First-principles data

We ran r2SCAN+rVV10 on hexagonal rubidium dibromoiodate (space group P63/mmc) and found that its shortest I–Br bond length is 2.72 Å and its shortest Rb–Br bond length is 3.42 Å.
When monoclinic InHgTlCl4 (space group C2/m) is calculated with r2SCAN+rVV10, the shortest In–Cl bond length is 2.37 Å, the shortest Hg–Cl bond length is 3.21 Å and the shortest Tl–Cl bond length is 3.25 Å.